crystal  space group  functional  remark  result
Ti3Ta2NbV3Ru3  Cmm2  PET-OMat-S (machine-learned potential)  -  shear modulus (VRH average) 72.14 GPa; Hill-averaged Young's modulus 191.6 GPa; Hill-averaged Poisson ratio 0.328; polycrystalline longitudinal sound velocity 5.451 km s⁻¹; transverse sound velocity v_t of the polycrystalline aggregate 2.758 km s⁻¹; Debye temperature (elastic) 370.1 K
rhombohedral ordered Hg0.4Zn0.6S0.2Se0.8  No. 160  Stillinger-Weber (force field)  -  shear modulus (VRH average) 25.99 GPa; Hill-averaged Young's modulus 68.73 GPa; elastic stiffness constant C11 106.3 GPa; elastic stiffness constant C12 48.56 GPa; elastic stiffness constant C13 42.76 GPa; elastic stiffness constant C33 100.1 GPa
Mg2CdZnTe4  Amm2  PET-OMAD-S+D3(BJ) (machine-learned potential)  -  shear modulus (VRH average) 13.21 GPa; Hill-averaged Young's modulus 35.92 GPa; Hill-averaged Poisson ratio 0.360; polycrystalline longitudinal sound velocity 3.495 km s⁻¹; transverse sound velocity v_t of the polycrystalline aggregate 1.635 km s⁻¹; Debye temperature (elastic) 174.5 K
rhombohedral Ti3N4  No. 166  PET-OMAD-S (machine-learned potential)  -  shear modulus (VRH average) 80.15 GPa; Hill-averaged Young's modulus 215.1 GPa; elastic stiffness constant C11 413.1 GPa; elastic stiffness constant C12 192.9 GPa; elastic stiffness constant C13 143.8 GPa; elastic stiffness constant C33 298.8 GPa
orthorhombic TaAgInSn  No. 47  PET-OMAD-S (machine-learned potential)  -  shear modulus (VRH average) 31.59 GPa; Hill-averaged Young's modulus 86.71 GPa; Hill-averaged Poisson ratio 0.373; polycrystalline longitudinal sound velocity 3.708 km s⁻¹; transverse sound velocity v_t of the polycrystalline aggregate 1.671 km s⁻¹; Debye temperature (elastic) 209.6 K
tetragonal PdNi2Ga  No. 123  MACE-MPA-0 (machine-learned potential)  -  shear modulus (VRH average) 70.04 GPa; Hill-averaged Young's modulus 183.9 GPa; elastic stiffness constant C11 215.9 GPa; elastic stiffness constant C12 144.8 GPa; elastic stiffness constant C13 129.3 GPa; elastic stiffness constant C33 233.7 GPa
LiFeTi2O6  R3  rigid-ion Morse (force field)  not the ground state  shear modulus (VRH average) 87.81 GPa; Hill-averaged Young's modulus 225.1 GPa; elastic stiffness constant C11 334.1 GPa; elastic stiffness constant C12 127.8 GPa; elastic stiffness constant C13 85.86 GPa; elastic stiffness constant C33 292.2 GPa
MoSi2-type Ti2Pd  No. 139  PET-OMAD-S (machine-learned potential)  -  shear modulus (VRH average) 48.78 GPa; Hill-averaged Young's modulus 130.8 GPa; elastic stiffness constant C11 196.9 GPa; elastic stiffness constant C12 110.2 GPa; elastic stiffness constant C13 125.0 GPa; elastic stiffness constant C33 140.9 GPa